DFT results

We ran r2SCAN+rVV10 on (0001)-oriented WZ Al₀.₆₇Sc₀.₃₃N between two shorted SrRuO₃(001) electrodes terminated by RuO₂ planes (8 cation planes thick, ordered alloy with zigzag chains of the rarer cation, cubic perovskite SrRuO3 strained to fit the film, single domain, at the interface that the polarization points away from) (remark: not checked against measurements; the electrode is strained by up to 6.2%; an electrode reconstructed; an interface reacted) and found that its areal number density of film Sc to electrode Sr contacts is 1.2 per nm², its length of the shortest contact between scandium in the film and strontium in the electrode is 3.74 Å and its average Sc(film)–Sr(electrode) bond length is 3.74 Å.